## alpha-Zr
r²SCAN results
theoretical density: 6.45 g/cm3
decomposition energy (negative if stable): 12 meV atom⁻¹
cohesive energy per atom: 5.68 eV atom⁻¹
electronic density of states at the Fermi level N(EF): 0.76 per eV per atom
expt.: density = 6500 kg/m³ (343 K), cohesive energy = 6.31 eV per atom (heat of atomization)

## FeCrTeO6 (space group P4_2nm, no. 102)
r²SCAN+U results
theoretical density: 5.76 g/cm3
decomposition energy (negative if stable): 2 meV atom⁻¹

## Sc7WB24O48 (space group P1)
r²SCAN results
theoretical density: 2.81 g/cm3
decomposition energy (negative if stable): 69 meV atom⁻¹
cohesive energy per atom: 6.80 eV atom⁻¹

## Sm2RhGe3 (space group Fmmm)
r²SCAN results
theoretical density: 8.11 g/cm3
decomposition energy (negative if stable): -1 meV atom⁻¹
electronic density of states at the Fermi level N(EF): 0.27 per eV per atom

## tetragonal SrHfO3 (space group I4/mcm, no. 140)
r²SCAN results
theoretical density: 7.63 g/cm3
decomposition energy (negative if stable): 7 meV atom⁻¹
cohesive energy per atom: 6.98 eV atom⁻¹
expt.: SrHfO3 (orthorhombic perovskite, Pnma): density = 7.6 g/cm³

## Cr47C48P (space group P-62m)
GGA-PBEsol results
theoretical density: 6.55 g/cm3
decomposition energy (negative if stable): 95 meV atom⁻¹
electronic density of states at the Fermi level N(EF): 0.33 per eV per atom

## Zn3BeSe4 (space group I-42m)
r²SCAN results
theoretical density: 5.10 g/cm3
decomposition energy (negative if stable): 9 meV atom⁻¹
cohesive energy per atom: 3.15 eV atom⁻¹

## 6R-TaS2
r²SCAN+rVV10 results
theoretical density: 7.00 g/cm3
decomposition energy (negative if stable): 6 meV atom⁻¹
cohesive energy per atom: 6.03 eV atom⁻¹
electronic density of states at the Fermi level N(EF): 0.54 per eV per atom
expt.: TaS2 (phase not stated): cohesive energy = 5.87 eV per atom; TaS2 (trigonal): density = 7.1 g/cm³ (powder, pyknometric)

## Zr48IrSi15 (space group P1, no. 1)
r²SCAN results
theoretical density: 6.26 g/cm3
decomposition energy (negative if stable): 32 meV atom⁻¹
cohesive energy per atom: 6.06 eV atom⁻¹
electronic density of states at the Fermi level N(EF): 0.96 per eV per atom

## Sm8Pd7CuSb16 (space group I-4m2, no. 119), spin-unpolarized
r²SCAN results
theoretical density: 8.51 g/cm3
electronic density of states at the Fermi level N(EF): 0.556 per eV per atom

## Li2ZnSiS4 (space group I-42m)
r²SCAN+rVV10 results
theoretical density: 2.60 g/cm3
decomposition energy (negative if stable): 22 meV atom⁻¹
cohesive energy per atom: 3.90 eV atom⁻¹

## Zr26TiO54 (space group Fm-3m, no. 225)
r²SCAN results
theoretical density: 6.16 g/cm3
decomposition energy (negative if stable): 70 meV atom⁻¹
cohesive energy per atom: 7.42 eV atom⁻¹